Calculated properties

yttrium scandium carbide Y2Sc2C3 (space group C2/m) / DFT (r2SCAN) / optical reflectivity R at 450 nm: 35 % / optical reflectivity R at 550 nm: 36 % / optical reflectivity R at 633 nm: 39 % / optical reflectivity R at 650 nm: 39 %